Task: estimate the r²SCAN result for Co2PtNi in Amm2, orthorhombic (-4.5% biaxial strain in the (100) plane).
Answer: largest atomic spin magnetic moment 1.983 Bohr magnetons

Task: estimate the r²SCAN result for RbLi6VO6 in R-3m, rhombohedral.
Answer: largest atomic spin magnetic moment 0.000 Bohr magnetons

Task: estimate the mTASK result for RbFeGaF6 in P312, trigonal (+3.6% shear strain between [0001] and [1-100]).
Answer: largest atomic spin magnetic moment 3.821 Bohr magnetons

Q: What does HSE give for Dy2BiO2 in I4/mmm (at 10 GPa)?
A: The largest atomic spin magnetic moment is 4.927 Bohr magnetons.

Task: estimate the r²SCAN result for Lu2CoCuO6 in R-3 (on the lattice of La2CoCuO6) (remark: doubtful).
Answer: largest atomic spin magnetic moment 0.760 Bohr magnetons

Task: estimate the mBJ result for Rb2AgCrI6 in P-3m1, trigonal.
Answer: largest atomic spin magnetic moment 2.800 Bohr magnetons

Task: estimate the SCAN+rVV10 result for AgBa2Fe2N3 in Cc, monoclinic.
Answer: largest atomic spin magnetic moment 2.935 Bohr magnetons

Q: What does r²SCAN give for CaMn3SiGe3O12 in R-3, rhombohedral (remark: not the ground state)?
A: The largest atomic spin magnetic moment is 4.354 Bohr magnetons.

Task: estimate the PBEsol+SOC result for Ce5Zn3 in P63/mcm (on the lattice of La5Zn3).
Answer: largest atomic spin magnetic moment 0.878 Bohr magnetons and maximum on-site orbital magnetic moment (absolute value) 0.741 Bohr magnetons

Q: What does v2-sregTM give for Cs2NaMnH6 in P-3m1 (-1.5% biaxial strain in the (0001) plane)?
A: The largest atomic spin magnetic moment is 2.001 Bohr magnetons.

Task: estimate the r2SCAN+D3(BJ) result for NiGa2S4 in C2/m.
Answer: largest atomic spin magnetic moment 1.352 Bohr magnetons

Task: estimate the HSE result for HMnOI in Pmc21 (-3% biaxial strain in the (010) plane, other dimensions held).
Answer: largest atomic spin magnetic moment 4.564 Bohr magnetons

Task: estimate the LDA result for ZrTiMoO6 in Cm, monoclinic (on the lattice of HfZrMoO6).
Answer: largest atomic spin magnetic moment 1.438 Bohr magnetons

Task: estimate the B3LYP result for KRbNaHoF6 in P42/mmc.
Answer: largest atomic spin magnetic moment 3.913 Bohr magnetons

Task: estimate the HSE result for SrNi2O6 in P-31m, trigonal.
Answer: largest atomic spin magnetic moment 0.334 Bohr magnetons

Task: estimate the HSE result for ZnNiO2 in R3m (spins parallel).
Answer: largest atomic spin magnetic moment 1.751 Bohr magnetons